DFT results

compound  system  theory  remark  greatest deviation of any interaxial angle from 90° [°]
rocksalt MgO with 4 Mg replaced by Ba in a supercell of 16 formula units  one quasi-random cell, stress-free, space group P1, pseudocubic axes a ≤ b ≤ c  PBEsol  not checked against measurements; the rock-salt cell is probably only metastable; the rock-salt cell is partly reconstructed  5.0